Calculated properties

WMoS4, sheet
functional: optB88-vdW
lowest zone-center optical phonon frequency (negative if imaginary): 139.4 cm-1

InScO₃ (P6₃/mmc)
functional: GGA-PBE
lowest zone-center optical phonon frequency (negative if imaginary): 68.79 cm-1
mean high-frequency relative permittivity: 4.676
mean long-wavelength refractive index: 2.162
signed birefringence (nε − nω): -0.017

CoAg₃ (Pmmm)
functional: GGA-PBE
lowest zone-center optical phonon frequency (negative if imaginary): 76.97 cm-1

ZrSiO₄ (zirconium silicate) (F4̄3m)
functional: GGA-PBEsol
lowest zone-center optical phonon frequency (negative if imaginary): 49.05 cm-1
mean high-frequency relative permittivity: 2.317
mean long-wavelength refractive index: 1.522
signed birefringence (nε − nω): 0.000
measured: ZrSiO4 (phase not stated): electronic permittivity 3.8 (from refractive index squared); ZrSiO4 (zircon): refractive index 1.923 (at 589 nm, 293 K, birefringent crystal); ZrSiO4 (zircon, I41/amd): size of the birefringence 0.059 (at 589 nm)

Hf₃ZrO₈ (P4̄2m), -3.6% biaxial strain in the (001) plane
functional: PET-MAD-S 1.6+D3(BJ) (machine-learned potential)
lowest zone-center optical phonon frequency (negative if imaginary): 85.93 cm-1

AgGaO₂ (silver gallium oxide) (P3m1)
functional: DFT-LDA
lowest zone-center optical phonon frequency (negative if imaginary): 16.94 cm-1

TaAs₂ (tantalum diarsenide) (I4/mmm)
functional: GGA-PBEsol
lowest zone-center optical phonon frequency (negative if imaginary): 165.2 cm-1

ScRh₃C (Pm3̄m)
functional: r2SCAN meta-GGA
lowest zone-center optical phonon frequency (negative if imaginary): 119.8 cm-1

CoB (cobalt monoboride) (Cmcm), +2.4% uniaxial strain along [100]
functional: rev-vdW-DF2
lowest zone-center optical phonon frequency (negative if imaginary): 178.3 cm-1

Ga₃AlAs₄ (Amm2), +4.5% shear strain between [100] and [010]
functional: MACE-MPA-0 (machine-learned potential)
lowest zone-center optical phonon frequency (negative if imaginary): 59.26 cm-1

HgZnS₂ (P6₃mc)
functional: GGA-PBE
lowest zone-center optical phonon frequency (negative if imaginary): 23.22 cm-1

In₃AlNAs₃ (P3m1)
functional: GGA-PBEsol
lowest zone-center optical phonon frequency (negative if imaginary): 29.90 cm-1

Cu₄Br₃Cl (Pm3̄m)
functional: r2SCAN meta-GGA
lowest zone-center optical phonon frequency (negative if imaginary): -44.91 cm-1

rutile magnesium fluoride
functional: revPBE
lowest zone-center optical phonon frequency (negative if imaginary): 84.73 cm-1

Ta₃Al₅ (Pmmm)
functional: PET-OMAD-S (machine-learned potential)
lowest zone-center optical phonon frequency (negative if imaginary): 109.1 cm-1

CaCu₃Zn₂ (Cmmm)
functional: PET-MAD-S 1.6 (machine-learned potential)
lowest zone-center optical phonon frequency (negative if imaginary): 105.0 cm-1